Simulation summary

Sr3Mg4In4 (Immm) by r2SCAN -> mean Bader basin volume (Sr) 22.2 Å³, mean Bader basin volume (Mg) 11.0 Å³, mean Bader basin volume (In) 52.9 Å³
Zr2S3 (P-31c) by r2SCAN -> mean Bader basin volume (Zr) 13.3 Å³, mean Bader basin volume (S) 26.3 Å³
Sr2MgIn3Al4 (P-4m2) by r2SCAN -> mean Bader basin volume (Sr) 21.0 Å³, mean Bader basin volume (Mg) 8.3 Å³, mean Bader basin volume (In) 34.8 Å³, mean Bader basin volume (Al) 24.0 Å³
U(BH4)3 (Fm-3c) by r2SCAN -> mean Bader basin volume (U) 19.6 Å³, mean Bader basin volume (B) 3.5 Å³, mean Bader basin volume (H) 9.8 Å³
Hf3Cu4Ge2 (P-62m) by r2SCAN -> mean Bader basin volume (Hf) 14.3 Å³, mean Bader basin volume (Cu) 14.1 Å³, mean Bader basin volume (Ge) 19.7 Å³
V2Ni8Ge (C2/m) by r2SCAN -> mean Bader basin volume (V) 9.2 Å³, mean Bader basin volume (Ni) 11.3 Å³, mean Bader basin volume (Ge) 12.9 Å³
C14H13N4O6V (P-1) by r2SCAN+rVV10 -> mean Bader basin volume (V) 7.4 Å³, mean Bader basin volume (C) 9.4 Å³, mean Bader basin volume (O) 15.7 Å³, mean Bader basin volume (N) 10.7 Å³, mean Bader basin volume (H) 6.2 Å³
Sc2FeRu5Si2 (P4/mbm) by r2SCAN -> mean Bader basin volume (Sc) 10.3 Å³, mean Bader basin volume (Fe) 11.5 Å³, mean Bader basin volume (Ru) 19.0 Å³, mean Bader basin volume (Si) 9.9 Å³
Nb4CrRu3 (P4/mmm) by r2SCAN -> mean Bader basin volume (Nb) 13.8 Å³, mean Bader basin volume (Cr) 13.3 Å³, mean Bader basin volume (Ru) 18.5 Å³
MnPd6In3 (P21/m) by r2SCAN -> mean Bader basin volume (Mn) 11.7 Å³, mean Bader basin volume (Pd) 17.6 Å³, mean Bader basin volume (In) 15.6 Å³
Na2CeWN4 (Pmn2_1) by r2SCAN -> mean Bader basin volume (Na) 8.9 Å³, mean Bader basin volume (Ce) 19.3 Å³, mean Bader basin volume (W) 12.9 Å³, mean Bader basin volume (N) 19.4 Å³
SrMnF4 (Cmc2_1) by r2SCAN+U -> mean Bader basin volume (Sr) 17.2 Å³, mean Bader basin volume (Mn) 10.2 Å³, mean Bader basin volume (F) 15.1 Å³
CrSnTe4 (Imma) by r2SCAN+rVV10 -> mean Bader basin volume (Cr) 12.0 Å³, mean Bader basin volume (Sn) 21.1 Å³, mean Bader basin volume (Te) 36.9 Å³
Y2PtGe2 (P4/mbm) by r2SCAN -> mean Bader basin volume (Y) 15.8 Å³, mean Bader basin volume (Pt) 27.2 Å³, mean Bader basin volume (Ge) 21.0 Å³
Ca3In (P6_3/mmc) by r2SCAN -> mean Bader basin volume (Ca) 19.3 Å³, mean Bader basin volume (In) 64.7 Å³
C14H14Cu2I2N4 (C2/c) by r2SCAN+rVV10 -> mean Bader basin volume (Cu) 15.2 Å³, mean Bader basin volume (C) 10.0 Å³, mean Bader basin volume (N) 12.4 Å³, mean Bader basin volume (H) 6.6 Å³, mean Bader basin volume (I) 50.4 Å³
Sr2Ag4ZnGa3 (P-4m2) by r2SCAN -> mean Bader basin volume (Sr) 19.8 Å³, mean Bader basin volume (Ag) 24.5 Å³, mean Bader basin volume (Zn) 18.5 Å³, mean Bader basin volume (Ga) 20.7 Å³
Fe3O2(O2)3 (R-3m) by r2SCAN+U -> mean Bader basin volume (Fe) 8.0 Å³, mean Bader basin volume (O) 11.7 Å³
VCrMn2 (P4/mmm) by r2SCAN -> mean Bader basin volume (V) 12.1 Å³, mean Bader basin volume (Cr) 13.6 Å³, mean Bader basin volume (Mn) 14.8 Å³
Ti3C2 (C2/m) by r2SCAN -> mean Bader basin volume (Ti) 11.1 Å³, mean Bader basin volume (C) 13.6 Å³
Sr2MgAs2 (Ibam) by r2SCAN+rVV10 -> mean Bader basin volume (Sr) 21.2 Å³, mean Bader basin volume (Mg) 6.5 Å³, mean Bader basin volume (As) 45.9 Å³
La3Ni2Cu2Si4 (Immm) by r2SCAN -> mean Bader basin volume (La) 21.5 Å³, mean Bader basin volume (Ni) 14.4 Å³, mean Bader basin volume (Cu) 18.0 Å³, mean Bader basin volume (Si) 19.7 Å³
Mg8PdCu2 (C2/m) by r2SCAN -> mean Bader basin volume (Mg) 8.0 Å³, mean Bader basin volume (Pd) 51.3 Å³, mean Bader basin volume (Cu) 44.5 Å³
Sr2Rh3IrGa4 (P-4m2) by r2SCAN -> mean Bader basin volume (Sr) 17.6 Å³, mean Bader basin volume (Rh) 22.9 Å³, mean Bader basin volume (Ir) 23.7 Å³, mean Bader basin volume (Ga) 15.6 Å³
NdPt5 (P6/mmm) by r2SCAN -> mean Bader basin volume (Nd) 18.5 Å³, mean Bader basin volume (Pt) 18.4 Å³
HfP2S8 (C2/m) by r2SCAN+rVV10 -> mean Bader basin volume (Hf) 12.4 Å³, mean Bader basin volume (P) 10.3 Å³, mean Bader basin volume (S) 28.8 Å³
Ba3Zn2In3 (Cmcm) by r2SCAN -> mean Bader basin volume (Ba) 31.9 Å³, mean Bader basin volume (Zn) 25.6 Å³, mean Bader basin volume (In) 38.0 Å³
NbCrFe (Imma) by r2SCAN -> mean Bader basin volume (Nb) 15.0 Å³, mean Bader basin volume (Cr) 12.6 Å³, mean Bader basin volume (Fe) 13.5 Å³
Ag3MnF6 (P2_1/c) by r2SCAN+U -> mean Bader basin volume (Ag) 18.0 Å³, mean Bader basin volume (Mn) 7.5 Å³, mean Bader basin volume (F) 12.8 Å³
FePtAl (Cmcm) by r2SCAN -> mean Bader basin volume (Fe) 12.3 Å³, mean Bader basin volume (Pt) 23.0 Å³, mean Bader basin volume (Al) 5.7 Å³
ScRuRhAl (Pmmm) by r2SCAN -> mean Bader basin volume (Sc) 9.2 Å³, mean Bader basin volume (Ru) 21.5 Å³, mean Bader basin volume (Rh) 21.1 Å³, mean Bader basin volume (Al) 7.0 Å³
CsNdS2 (R-3m) by r2SCAN+rVV10 -> mean Bader basin volume (Cs) 36.5 Å³, mean Bader basin volume (Nd) 19.4 Å³, mean Bader basin volume (S) 33.8 Å³